crystal; symmetry; method; remark; E_form [eV per atom]; experiment
MgYLuO4; #107; SevenNet-0 (machine-learned potential); -; -3.1; -
51R-carborundum; #160; DFT (PBE); doubtful: it includes the strain energy of another functional's geometry; -0.2; SiC (phase not stated): formation enthalpy = -65.3 kJ/mol (298 K)
MoGeSi; I4mm; PET-OMAD-S (machine-learned potential); -; -0.4; -
ScAl4BN6; #156; DFT (PBEsol); -; -1.3; -
Pb2FeNbO6; P4/mmm; DFT (r2SCAN); doubtful: it includes the strain energy of another functional's geometry; -2.0; -
W2MoZrS8; #187; PET-OMat-S (machine-learned potential); doubtful: it includes the strain energy of another functional's geometry; -0.9; -
CsCaBr2I; Pmma; AM05; -; -2.2; -
NbSiC2; R3m; DFT (PBEsol); -; 0.1; -
WReS2Te2; #31; r²SCAN+D3(BJ); -; -0.3; -
TiWNbC2; #160; DFT (r2SCAN); -; -0.6; -
wurtzite tin monocarbide; #186; DFT-LDA; -; 0.8; -
In2GaAlAs4; #8; WC; doubtful: it includes the strain energy of another functional's geometry; -0.3; -
ordered Zr0.5Hf0.5O2; #119; DFT (PBEsol); -; -3.6; -
Fe2PtPd5; #123; DFT (PBEsol); -; -0.1; -
MnBiBO4; Cmce; PBE+U; -; -2.2; -
ordered Ba0.5Sr0.5Hg5; #191; DFT-LDA; doubtful: it includes the strain energy of another functional's geometry; -0.3; -
Sn2ZrTiO6; #99; SCAN; -; -2.6; -
Ca2HgGa2O6; #166; DFT (PBEsol); -; -1.7; -
antifluorite dicopper selenide; #225; DFT (PBE); -; 0.0; formation enthalpy = -55 kJ/mol (α cubic)
W2HfSi6; #12; DFT (PBEsol); -; -0.4; -
TiSi4C5; Imm2; rSCAN; doubtful: it includes the strain energy of another functional's geometry; -0.3; -
AuInH4; #65; rev-vdW-DF2; -; 0.3; -
InGa2N2As; #119; DFT (PBE); -; 0.0; -
TiNb6N7; #166; DFT (PBE); doubtful: it includes the strain energy of another functional's geometry; -1.3; -